Computed values

Formula; Symmetry; System; Method; Result
Bi3SbS3Te3; Pm; -2.4% uniaxial strain along [010], other dimensions held; HSE06+D3(BJ); theoretical minimum direct band gap 0.828 eV
Cd3PbSe2S2; C2, monoclinic; +3% shear strain between [001] and [010]; hybrid DFT (HSE06); theoretical minimum direct band gap 2.674 eV
alpha-magnesium sesquicarbide; -; +6.75% shear strain between [001] and [010]; HISS; theoretical minimum direct band gap 3.884 eV
BiBaNa; P4/nmm, tetragonal; -; B3PW91; theoretical minimum direct band gap 1.417 eV
Mg2Zn3SSe4; R3m; -; hybrid DFT (HSE06); theoretical minimum direct band gap 2.694 eV
Cs2Se; Fm-3m; on the lattice of Cs2S; DFT (r2SCAN); theoretical minimum direct band gap 2.803 eV
Ca2LaTaO6; C2/m; -; HISS; theoretical minimum direct band gap 5.925 eV
fergusonite lutetium niobate; C2/c, monoclinic; +2% biaxial strain in the (001) plane; hybrid DFT (HSE06); "theoretical minimum direct band gap 5.463 eV; energy difference ΔE with respect to the unstrained lattice 5.518 meV/atom; mean in-plane stress (negative in compression) 3.211 GPa"